4H-CSi, boron incorporated on the carbon sublattice paired with a fluorine interstitial, 4H polytype, charge -1, spin 1/2, on the quasi-cubic site of C, about Cs symmetry, nucleus: C with 4 Si at 1.88 to 1.90 Å, 3.04 Å from the atom with the most spin, mean of 2 alike; r2SCAN on HSE06 geometries (remark: this charge is never the stable one; in a test radical the isotropic part was over 25% off the all-electron value); ¹³C isotropic hyperfine parameter a_iso: 12.2 MHz; b(¹³C) (where A∥ = a + 2b): 3.07 MHz
C (Fd-3m), substitutional cobalt atom, charge 0, spin 1/2, about C2v symmetry, nucleus: C with 4 C at 1.52 to 1.56 Å, 2.48 Å from the atom with the most spin, mean of 4 alike; r2SCAN on HSE06 geometries (remark: in a test radical the isotropic part was over 25% off the all-electron value); ¹³C isotropic hyperfine parameter a_iso: -7.98 MHz; b(¹³C) (where A∥ = a + 2b): 0.57 MHz